Simulation summary

| Formula | Space group | System | Method | Remark | Result |
|---|---|---|---|---|---|
| RbIn2TaBr8 | P2/m | - | r²SCAN+rVV10 | - | calculated E_gap 0.6 eV |
| CdSnF6 | R-3 | Cd-site In | r²SCAN with HSE06 band edges | further charges may be stable | number of unpaired electrons per defect of charge +1 0.00; number of unpaired electrons per defect of charge 0 1 |
| Ba2NiCuP2 | P-6m2 | neutral Ni vacancy, Ni-rich | r2SCAN | - | unrelaxed defect formation energy 0.78 eV; net moment change 0.0 μ_B |
| corundum (alumina) | - | O-site C complexed with Al-site C | HSE06 | a level of C_Al–C_O may be missing | metastable (-1/-2) level relative to the valence band maximum 6.37 eV; metastable (-1/-2) level's depth below the conduction band minimum 1.74 eV; metastable (-2/-3) level relative to the valence band maximum 5.09 eV; metastable (-2/-3) level's depth below the conduction band minimum 3.01 eV |
| Ge7Si25 | P1 | Ge-site Sb, 1a (1.0, 0.99, 0.25) | r²SCAN with HSE06 band edges | - | (+1/0) level relative to the valence band maximum 1.04 eV; (+1/0) level's depth below the conduction band minimum 0.03 eV |
| Ca2N (dicalcium nitride) | R-3m | - | r²SCAN+rVV10 | - | NN Ca–N separation 2.41 Å |
| Tb3ONSe2 | C2/m | O vacancy | r²SCAN with HSE06 band edges | further charges may be stable | number of unpaired electrons per defect of charge +2 0.00; number of unpaired electrons per defect of charge +1 1; number of unpaired electrons per defect of charge 0 0.00 |
| m-zirconia | - | Zr-site Ca | HSE06 | the host may rearrange around Ca_Zr(0) | net magnetic moment of the defect with charge 0 0 μ_B |
| marcasite-type chromium diantimonide(010) | - | Sb termination above Cr | r2SCAN | - | half the trace of the surface stress tensor (tensile positive) 0.9 N/m |
| hexagonal gallium nitride | - | Ga-site Sc complexed with Ga-site In | HSE06 | - | binding energy E_b (positive means attraction) for p-type limit, E_F = E_v 0.00 eV; binding energy E_b (positive means attraction) for E_F = E_v + E_g/2 0.00 eV; binding energy E_b (positive means attraction) for n-type limit, E_F = E_c 0.00 eV; binding energy E_b (positive means attraction) for neutral defects 0.00 eV |
| Tb2Mo3Si4(001) | P21/c | half a layer of Mo termination above Tb | r2SCAN | - | surface relaxation Δz of the outer Mo atoms (relative to the slab center, outward positive) -0.32 Å |
| La3CuSnSe7 | P63 | Se-site N, 2b site (1/3, 2/3, 0.19) | r²SCAN+rVV10 with HSE06 band edges | further charges may be stable | number of unpaired electrons per defect of charge 0 1; number of unpaired electrons per defect of charge -1 0.00 |